First-principles data

When Zr_Al-F_O in α-Al2O3 (space group R-3c) (charge -1, spin 1/2, about C1 symmetry, nucleus: Zr with 5 O at 2.06 to 2.37 Å and 1 F at 2.11 Å, part of the defect and with the most spin) is calculated with PBEsol on HSE06 geometries (remark: hardly checked against measurements for such a metal; much of the isotropic part may be the PAW potential's error; the isotropic part is numerically unsure by about 3 MHz; the orbital term is left out, and may be large; the isotropic part lacks core polarization), the isotropic ⁹¹Zr hyperfine coupling a is 31.5 MHz. When an O atom (bonded to 2 Si at 1.60 to 1.68 Å with an angle of 146°; 2.5 Å from the defect's centre; at the Si/SiO2 interface at the channel's upper face) at interstitial H (charge +1; 0.9 Å into the Si from the Si/SiO2 interface at the channel's upper face) in a stack of ZrO2 on SiO2/Si(001) is calculated with r²SCAN ΔSCF on HSE06 geometries (remark: atoms' shifts narrowly missed their lab check; one small model of the interface), the core-level O 1s binding-energy shift (relative to the mean line inside the amorphous SiO2 on the channel's upper face without the defect) is -0.05 eV. We ran r²SCAN+rVV10 on rearranged fluorinated h-La2O3(0001) (with F) with 1.7 nm⁻² of O each swapped for 2 F (surface unit cell of 1.20 nm²) and found that its mean Bader charge (added F bonded to 4 La, with at least one of those over 0.6 Å above it) is -0.81 e and its mean F-La bond length (added F bonded to 4 La, with at least one of those over 0.6 Å above it) is 2.550 Å. When a Si dangling bond (backed by two Si and one Ge, a model of the Pb1 centre) near the interface of SiO2 on Si0.75Ge0.25(001) coherently strained to Si (1.0 Å into the Si0.75Ge0.25 from interface 1, total charge -1, reaction: Si-H → bare Si + H in a nearby bond) is calculated with r²SCAN (remark: one path at one site in one model; the products have a lower arrangement; only H's modes are counted; the same calculation in HSE06 missed its lab check), the zero-point correction to the forward barrier (with hydrogen) is -0.114 eV, the zero-point correction to the forward barrier (with deuterium) is -0.081 eV, the zero-point correction to the reverse barrier (with hydrogen) is -0.064 eV, the zero-point correction to the reverse barrier (with deuterium) is -0.045 eV, the zero-point correction to the reaction energy (with hydrogen) is -0.050 eV and the zero-point correction to the reaction energy (with deuterium) is -0.036 eV. We ran r²SCAN on Y migration by the vacancy mechanism in RhAl (space group Pm-3m) (on Al's site, paired with a vacancy of Al) (remark: not checked against measurements; an upper bound; activation energies built on it missed their lab check) and found that its migration barrier (in all three dimensions) is 2.03 eV and its top of the highest hop in which the guest moves (above the lowest guest-vacancy pair) is 1.48 eV. When H_i-S_As in ZB GaAs (charge +1, spin 1/2, about C3v symmetry, nucleus: Ga with 1 H at 1.76 Å and 3 As at 2.42 Å, 3.36 Å from the atom with the most spin) is calculated with PBEsol on HSE06 geometries (remark: this charge is never the stable one; the isotropic part lacks core polarization), the isotropic ⁶⁹Ga hyperfine coupling a is 406 MHz and the axial ⁶⁹Ga hyperfine coupling b (A∥ = a + 2b) is 78.3 MHz. We ran HSE on Zn_Ga-B_Ga in wurtzite GaN (space group P6_3mc) (spin-1/2 center with charge 0 and roughly C1 symmetry) and found that its net spin on all the B atoms is 0.00 electrons, its net spin on all the Ga atoms is -0.01 electrons, its net spin on all the N atoms is 1.01 electrons and its net spin on all the Zn atoms is 0.00 electrons. When the etch step (*Si)2(*SiCl)SiCl + Cl(g) → Si-Cl-Si, with the radical bridging the two atoms whose bond has parted (Cl• breaking the Si-Si dimer bond; doped with As; As in place of a subsurface Si, two bonds from the site) on Si(100)(2×1) with two Cl atoms per dimer (one on each Si) (1.18 nm² supercell) is calculated with RPBE//r²SCAN+rVV10 (remark: not checked against measurements; a state is metallic, and so sensitive to the k-mesh; for very heavy doping, and the dopant's effect is uncertain by about 0.1 eV; without the halogen atom's spin-orbit coupling), the reaction energy (from the separated reactants to the product) is -0.47 eV. We ran rev-vdW-DF2 on dissociation of adsorbed MoO2Br2 into MoO2Br* and Br* on Si-terminated Mo5Si3(110) (remark: this method missed its lab check; the barrier may be too low, as DFT didn't follow the whole path; it probably has a faster way to split) and found that its activation barrier from the adsorbed reactant is 0.52 eV and its energy of the transition state relative to the gas-phase reactant is -2.43 eV. When an ordered monolayer of the alkyne C20H38 (R-C≡CH → RCC* + ½ H2, R = octadecyl) on pristine Ta(110) (4.35 molecules/nm², 1 per cell) is calculated with rev-vdW-DF2 (remark: not checked against measurements), the reaction energy per molecule (from the uncoated surface and the gas, negative if favourable) is -5.39 eV, the reaction energy per area (from the uncoated surface and the gas, negative if favourable) is -23.4 eV/nm² and the work function of the uncoated surface is 5.04 eV. We ran HSE06 on r²SCAN geometries on a Zn atom (bonded to 5 O; 3.85 Å from the defect) at an O vacancy (charge +2; the missing O was bonded to 3 Ga; nearest metals Ga at 1.9 Å, Ga at 2.8 Å, Ga at 2.9 Å, Ga at 3.1 Å and Ga at 3.6 Å) in amorphous gallium zinc oxide with an atomic Ga:Zn ratio of 5:1 (remark: such values missed their lab check; a learned potential made the glass; includes a lasting rearrangement of the glass) and found that its quadrupole coupling C_Q of ⁶⁷Zn is 22.0 MHz. When interstitial Mg in amorphous SiOCN containing 11% H (charge q = +1, E_F − E_VBM = E_g/2, mean of the per-cell minimum-energy sites) is calculated with HSE06 on r²SCAN geometries (remark: not checked against measurements; the glass is a bond-switching model; charge or spin leaves the guest in some cells; the glass settled further in some cells), the solution energy (against a free Mg atom) is -1.22 eV. When N on O's site near the interface of amorphous Al2O3 on amorphous InGaZn4O7 (0.0 Å into the amorphous Al2O3 from interface 1, at a site bonded to 2 Al + 2 Zn, Fermi level at the VBM of amorphous InGaZn4O7, against N2 molecules and O2 molecules) is calculated with HISS (remark: one site in one model; not converged with the cell's size; not checked against measurements), the formation energy (charge +1) is 3.03 eV. When the gas-phase dissociative ionization e⁻ + BMe2(Me-amd) → BMe2 + Me-amd⁺ (rearranged) + 2 e⁻ (Me-amd: N,N'-dimethylacetamidinato) is calculated with PBE0-D3(BJ)//ωB97X-D3(BJ) (remark: not checked against measurements), the thermochemical threshold energy at 0 K is 13.22 eV. When the reaction H2O(g) → O(surface) + H2(g) on Ge(111), with one Cl on each top Ge atom, after adsorbing 14.4 O per nm² (1.25 nm² cell) is calculated with r²SCAN+rVV10 (remark: this method missed its lab check on metals; a rebuilt layer, which a real surface needn't reach), the mean reaction energy (from zero up to this coverage) is 0.05 eV. When an N atom (bonded to 1 Si at 1.69 Å and 3 Ga at 1.98 to 2.04 Å; bonded to the added Si; 1.5 Å into the GaN from the interface at the Ga face (0001) of GaN) at a Ga dangling bond (backed by three N) with Si in place of the Ga (charge +2; 1.3 Å into the GaN from the interface at the Ga face (0001) of GaN) in a stack of SiO2/GaN (polar faces) is calculated with HSE06 ΔSCF (remark: atoms' shifts narrowly missed their lab check; one small model of the interface), the core-level N 1s binding-energy shift (relative to the mean line inside the GaN without the defect) is 1.50 eV.